{"compound": "Sc4SnC2Sb", "space_group": "P-6m2", "method": "WC", "remark": "doubtful: the average over energy may be far from the value at the Fermi level itself, and can even change the other way", "density of electronic states g(E) within roughly 0.2 eV on either side of the Fermi level [states/eV per atom]": 0.366}
{"compound": "Sc2ZrN3", "space_group": "Immm", "system": "[010] axis strained uniaxially by -1%", "method": "LAK", "density of electronic states g(E) within roughly 0.2 eV on either side of the Fermi level [states/eV per atom]": 0.184}
{"compound": "VRh", "space_group": "Cmmm", "system": "(100) in-plane biaxial strain of +4.5%", "method": "GGA-PBEsol", "density of electronic states g(E) within roughly 0.2 eV on either side of the Fermi level [states/eV per atom]": 0.821, "average electron speed at the Fermi level [10⁵ m/s]": 2.378, "E(ε) − E(0) [meV per atom]": 51.42, "average in-plane stress (tensile positive) [GPa]": 13.61}
{"compound": "WMo5N3", "space_group": "P3m1", "method": "HSE", "density of electronic states g(E) within roughly 0.2 eV on either side of the Fermi level [states/eV per atom]": 0.385}
{"compound": "NbV3C4", "space_group": "Pmmm", "method": "SCAN", "density of electronic states g(E) within roughly 0.2 eV on either side of the Fermi level [states/eV per atom]": 0.499}
{"compound": "VRhZn", "space_group": "P4/nmm", "system": "under biaxial strain of -3% in the (001) plane, other dimensions fixed", "method": "optB88-vdW", "remark": "doubtful: the average over energy may be far from the value at the Fermi level itself, and can even change the other way", "density of electronic states g(E) within roughly 0.2 eV on either side of the Fermi level [states/eV per atom]": 0.615}
{"compound": "YAu2Si2", "space_group": "I4/mmm", "system": "sheared by +2.25% between the [110] and [001] axes", "method": "HSE", "density of electronic states g(E) within roughly 0.2 eV on either side of the Fermi level [states/eV per atom]": 0.190, "E(ε) − E(0) [meV per atom]": 2.100, "τ_shear [GPa]": 1.618}
{"compound": "CoZnSi", "space_group": "P2_1/m", "system": "lattice fixed to that of CoAlSi", "method": "AM05", "density of electronic states g(E) within roughly 0.2 eV on either side of the Fermi level [states/eV per atom]": 0.449}